Computed values

As1 I6 Sb1 (R3, No. 146) by PET-MAD-S 1.6+D3(BJ) (machine-learned potential) (remark: without LO-TO splitting) -> highest phonon wavenumber at q = 0 (without LO–TO splitting) 185 cm-1
Na6 P1 Sb1 Te8 (Amm2, No. 38) by PET-OMat-S (machine-learned potential) (remark: without LO-TO splitting) -> highest phonon wavenumber at q = 0 (without LO–TO splitting) 324 cm-1